At the rSCAN level, a neutral interstitial C atom in hexagonal vanadium diboride (24-site supercell) shows a density of states within about 0.4 eV of the Fermi energy of 0.344 states/eV per atom.
According to r²SCAN, a F-on-O substitution (2-fold site) in WInO$_4$ (space group P2$_1$/c, #14) (1 of 16 replaced) has a density of states within about 0.4 eV of the Fermi energy of 0.409 states/eV per atom.
At the r²SCAN level, Zr$_5$CdPb$_3$ (space group P6$_3$/mcm, #193) shows a density of states within about 0.4 eV of the Fermi energy of 0.721 states/eV per atom.
According to GGA-PBEsol, LiTcF$_6$ (space group Fm$\bar{3}$m, #225) has a density of states within about 0.4 eV of the Fermi energy of 0.997 states/eV per atom.